Simulation summary

formula; symmetry; case; theory; remark; result
monoclinic HfO₂; P2₁/c; V_O, charge +1, spin 1/2, on the O site with 3 Hf at a mean 2.08 Å, about C1 symmetry, nucleus: O with 3 Hf at 2.05 to 2.11 Å, 3.65 Å from the atom with the most spin; DD-PBE0 on HSE06 geometries; -; "¹⁷O isotropic hyperfine coupling constant -10.0 MHz; oxygen-17 anisotropic hyperfine constant b, defined by A∥ = a + 2b -3.00 MHz; nuclear quadrupole coupling constant of ¹⁷O 0.73 MHz; atomic spin population (Voronoi partitioning) 0.043 electrons"
α-quartz SiO₂; -; Siᵢ, charge +1, spin 1/2, about C1 symmetry, nucleus: O with 2 Si at 1.61 to 1.63 Å, part of the defect, 5.36 Å from the atom with the most spin; r2SCAN on HSE06 geometries; "the state is in doubt; in a test radical the isotropic part was over 25% off the all-electron value"; "¹⁷O isotropic hyperfine coupling constant -0.17 MHz; oxygen-17 anisotropic hyperfine constant b, defined by A∥ = a + 2b -0.11 MHz"